Calculated properties

compound  space group  case  method  remark  result
TiMoSe4  P-6m2, no. 187  shear strain of +0.75% between the [0001] and [11-20] directions  rev-vdW-DF2  doubtful  density of states within about 0.2 eV of the Fermi energy 0.223 states/eV per atom
ordered TaS0.5Se1.5  P3m1, no. 156  -  DFT (LDA)  -  density of states within about 0.2 eV of the Fermi energy 0.783 states/eV per atom
SrZn2N2  P2/m, no. 10  +0.8% [100] uniaxial strain  rev-vdW-DF2  -  density of states within about 0.2 eV of the Fermi energy 0.212 states/eV per atom; total energy per atom referenced to zero strain 0.345 meV atom⁻¹; uniaxial stress σ (positive in tension) 0.719 GPa
WMoPtSi3  Amm2, no. 38  -  DFT-r2SCAN  -  density of states within about 0.2 eV of the Fermi energy 0.655 states/eV per atom
WAu  Pm-3m, no. 221  -  LAK  -  density of states within about 0.2 eV of the Fermi energy 1.179 states/eV per atom; Fermi velocity averaged over the Fermi surface 3.777 10⁵ m/s
CoPtMnNi  P4mm, no. 99  -  SCAN  -  density of states within about 0.2 eV of the Fermi energy 0.640 states/eV per atom; Fermi velocity averaged over the Fermi surface 3.762 10⁵ m/s; spin polarization ratio near the Fermi energy -59.49 %; largest atomic spin magnetic moment 3.511 μB
NbSSe  R3m  -0.8% biaxial strain in the (0001) plane  DFT (LDA)  -  density of states within about 0.2 eV of the Fermi energy 0.870 states/eV per atom; Fermi velocity averaged over the Fermi surface 2.364 10⁵ m/s
LaAu  Cmcm, no. 63  -  WC  -  density of states within about 0.2 eV of the Fermi energy 0.720 states/eV per atom; Fermi velocity averaged over the Fermi surface 4.449 10⁵ m/s
V2CN  P4/mmm, no. 123  (110) in-plane biaxial strain of -1.6%  DFT-PBE  -  density of states within about 0.2 eV of the Fermi energy 0.649 states/eV per atom; Fermi velocity averaged over the Fermi surface 4.595 10⁵ m/s; total energy per atom referenced to zero strain 10.77 meV atom⁻¹; average in-plane stress (tensile positive) -12.73 GPa
KLaRu2Se6  P4/mmm, no. 123  -  DFT-PBE  -  density of states within about 0.2 eV of the Fermi energy 0.998 states/eV per atom; spin polarization ratio near the Fermi energy -6.38 %; largest atomic spin magnetic moment 0.796 μB
Sr2RuNbO6  I4/m, no. 87  biaxially strained by +1.6% in the (001) plane, cell otherwise fixed  DFT-r2SCAN  -  density of states within about 0.2 eV of the Fermi energy 0.316 states/eV per atom; spin polarization ratio near the Fermi energy -99.90 %; largest atomic spin magnetic moment 0.800 μB; total energy per atom referenced to zero strain 7.524 meV atom⁻¹; average in-plane stress (tensile positive) 5.731 GPa
SrPd2As2  I4/mmm, no. 139  at 8 gigapascals  DFT (LDA)  -  density of states within about 0.2 eV of the Fermi energy 0.343 states/eV per atom